DFT results

compound & space group & method & result & expt. \\
\hline
intermetallic Sc$_{6}$MnBi$_{2}$ & P-62m & r2SCAN meta-GGA & crystallographic density D$_{x}$ 5.76 g/cc; signed distance to the hull of all other phases (positive above) -35 meV/atom; cohesive energy of the solid 4.05 eV per atom & - \\
molybdenum(III) oxide & Pbcn & r2SCAN+U & crystallographic density D$_{x}$ 6.86 g/cc; signed distance to the hull of all other phases (positive above) 20 meV/atom & - \\
vanadium oxide (V$_{7}$O$_{3}$) & C2/m & r2SCAN meta-GGA & crystallographic density D$_{x}$ 6.09 g/cc; signed distance to the hull of all other phases (positive above) -21 meV/atom; cohesive energy of the solid 5.51 eV per atom; D(E$_{F}$) 0.24 per eV per atom & - \\
H$_{2}$SiO$_{2}$ & Im-3 & r2SCAN meta-GGA & crystallographic density D$_{x}$ 1.73 g/cc; signed distance to the hull of all other phases (positive above) 10 meV/atom; cohesive energy of the solid 4.81 eV per atom & - \\
bromide of Millon's base & P6$_{3}$/mmc & r2SCAN+D4 & crystallographic density D$_{x}$ 7.62 g/cc; signed distance to the hull of all other phases (positive above) 387 meV/atom & - \\
LiCo3Ge2O8 & R-3m & r2SCAN+U & crystallographic density D$_{x}$ 5.45 g/cc; signed distance to the hull of all other phases (positive above) 52 meV/atom; D(E$_{F}$) 0.18 per eV per atom & - \\
LiSrSF & P4/nmm & r2SCAN meta-GGA & crystallographic density D$_{x}$ 3.45 g/cc; signed distance to the hull of all other phases (positive above) 41 meV/atom; cohesive energy of the solid 4.58 eV per atom & - \\
Cs2MnBr4 & Pnma & r2SCAN+rVV10 & crystallographic density D$_{x}$ 4.02 g/cc; signed distance to the hull of all other phases (positive above) 19 meV/atom; cohesive energy of the solid 3.29 eV per atom & density = 3.81 g/cm³ (orthorhombic, flotation) \\